Calculated properties

GaAlAs2 (P-4m2) with Cd on 6.25% of the Al sites (6.8×10²⁰ cm⁻³), ordered alloy, periodic array of neutral dopants, at the undoped r2SCAN lattice, no spin-orbit coupling by LAK on r²SCAN geometries (remark: not checked against measurements) → Fermi level below the valence band edge 0.159 eV, Fermi level below the conduction band edge 1.872 eV